Calculated properties

1. Ba3MnN3 [P63/m]: r²SCAN average volume of barium atoms by Bader partitioning 29.4 Å^3, average volume of manganese atoms by Bader partitioning 14.4 Å^3, average volume of nitrogen atoms by Bader partitioning 17.6 Å^3
2. In4SnS4 [Pa-3]: r2SCAN+rVV10 average volume of indium atoms by Bader partitioning 21.5 Å^3, average volume of tin atoms by Bader partitioning 32.3 Å^3, average volume of sulfur atoms by Bader partitioning 30.2 Å^3
3. InAl7N8 [Cm]: r²SCAN average volume of indium atoms by Bader partitioning 13.4 Å^3, average volume of aluminum atoms by Bader partitioning 3.9 Å^3, average volume of nitrogen atoms by Bader partitioning 16.9 Å^3
4. Nd2Ni5B4 [C2/m]: r²SCAN average volume of neodymium atoms by Bader partitioning 18.1 Å^3, average volume of nickel atoms by Bader partitioning 12.8 Å^3, average volume of boron atoms by Bader partitioning 8.8 Å^3
5. ZrNbNiP [P2_1/m]: r²SCAN average volume of zirconium atoms by Bader partitioning 14.0 Å^3, average volume of niobium atoms by Bader partitioning 15.0 Å^3, average volume of nickel atoms by Bader partitioning 15.6 Å^3, average volume of phosphorus atoms by Bader partitioning 17.6 Å^3
6. Cs2Ca(SeO3)2 [R-3m]: r²SCAN average volume of cesium atoms by Bader partitioning 32.6 Å^3, average volume of calcium atoms by Bader partitioning 12.1 Å^3, average volume of selenium atoms by Bader partitioning 15.6 Å^3, average volume of oxygen atoms by Bader partitioning 17.1 Å^3
7. SrIrInSn [R3m]: r²SCAN average volume of strontium atoms by Bader partitioning 20.8 Å^3, average volume of iridium atoms by Bader partitioning 29.7 Å^3, average volume of indium atoms by Bader partitioning 28.0 Å^3, average volume of tin atoms by Bader partitioning 26.1 Å^3
8. LaNi5P3 [Cmcm]: r²SCAN average volume of lanthanum atoms by Bader partitioning 20.0 Å^3, average volume of nickel atoms by Bader partitioning 11.0 Å^3, average volume of phosphorus atoms by Bader partitioning 15.2 Å^3
9. SrY2InO [P4/mmm]: r²SCAN average volume of strontium atoms by Bader partitioning 18.6 Å^3, average volume of yttrium atoms by Bader partitioning 19.5 Å^3, average volume of indium atoms by Bader partitioning 45.8 Å^3, average volume of oxygen atoms by Bader partitioning 14.1 Å^3
10. SmCrO3 [Pnma]: r2SCAN+U average volume of samarium atoms by Bader partitioning 14.5 Å^3, average volume of chromium atoms by Bader partitioning 7.4 Å^3, average volume of oxygen atoms by Bader partitioning 11.6 Å^3
11. Mn5Ge3 [I4/mcm]: r²SCAN average volume of manganese atoms by Bader partitioning 12.4 Å^3, average volume of germanium atoms by Bader partitioning 18.6 Å^3
12. CoBi2 [C2/m]: r2SCAN+rVV10 average volume of cobalt atoms by Bader partitioning 13.5 Å^3, average volume of bismuth atoms by Bader partitioning 28.9 Å^3
13. Ba3SrO4 [Cmmm]: r²SCAN average volume of barium atoms by Bader partitioning 24.4 Å^3, average volume of strontium atoms by Bader partitioning 18.2 Å^3, average volume of oxygen atoms by Bader partitioning 17.6 Å^3
14. Cs3AcTh2Te6 [C2/m]: r2SCAN+rVV10 average volume of cesium atoms by Bader partitioning 40.4 Å^3, average volume of actinium atoms by Bader partitioning 28.4 Å^3, average volume of thorium atoms by Bader partitioning 25.8 Å^3, average volume of tellurium atoms by Bader partitioning 49.4 Å^3
15. Rb2TcBr4Cl2 [I4/mmm]: r2SCAN+rVV10 average volume of rubidium atoms by Bader partitioning 27.6 Å^3, average volume of technetium atoms by Bader partitioning 13.2 Å^3, average volume of bromine atoms by Bader partitioning 34.8 Å^3, average volume of chlorine atoms by Bader partitioning 30.3 Å^3
16. Ta3NiAl2N [Fd-3m]: r²SCAN average volume of tantalum atoms by Bader partitioning 15.5 Å^3, average volume of nickel atoms by Bader partitioning 20.2 Å^3, average volume of aluminum atoms by Bader partitioning 9.3 Å^3, average volume of nitrogen atoms by Bader partitioning 9.6 Å^3